added oxygen atom in amorphous Ru$_{80}$P$_{20}$, mean of the model structures by r²SCAN (remark: not checked against measurements; a most stable site has a host atom moved to another place, and a lower one may have been missed; a learned potential made the glass) -> zero-point correction to the solution energy at the most stable site (from triplet O2 gas) 0.04 eV, ΔZPE of the diffusion activation energy -0.03 eV